When Cs$_2$Cd$_3$S$_6$ (C2/c) is calculated with r2SCAN+rVV10, the shear modulus is 10 GPa and the Young's modulus is 27 GPa.

We ran DFT (r2SCAN) on Fe2ZrO5 (C2/c) and found that its shear modulus is 79 GPa and its Young's modulus is 208 GPa.

When ThFe$_4$Ni$_8$ (I4/mmm) is calculated with DFT (r2SCAN), the shear modulus is 89 GPa and the Young's modulus is 229 GPa.

We ran DFT (r2SCAN) on Ta$_2$Mn$_3$Fe (P4/mmm) and found that its shear modulus is 84 GPa and its Young's modulus is 217 GPa.

We ran r2SCAN+U on tetragonal CoTaO4 (No. 109) and found that its shear modulus is 104 GPa and its Young's modulus is 269 GPa.

We ran DFT (r2SCAN) on chalcopyrite AgAlTe$_2$ and found that its shear modulus is 17 GPa and its Young's modulus is 47 GPa.

When Li2V2P6O18·14H2O (P1) is calculated with r2SCAN+U, the shear modulus is 17 GPa and the Young's modulus is 42 GPa.

We ran r2SCAN+rVV10 on In2F3 (C2/m) and found that its shear modulus is 19 GPa and its Young's modulus is 48 GPa.

We ran DFT (r2SCAN) on LuFe4Si2 (Pnnm) and found that its shear modulus is 83 GPa and its Young's modulus is 207 GPa.

When Co4AgZn5 (P4/mmm) is calculated with DFT (PBEsol), the shear modulus is 49 GPa and the Young's modulus is 133 GPa.

We ran DFT (r2SCAN) on Pd$_2$CuHg (P4/mmm) and found that its shear modulus is 43 GPa and its Young's modulus is 118 GPa.

When Nb2VN3 (P-3m1) is calculated with DFT (PBEsol), the shear modulus is 210 GPa and the Young's modulus is 522 GPa.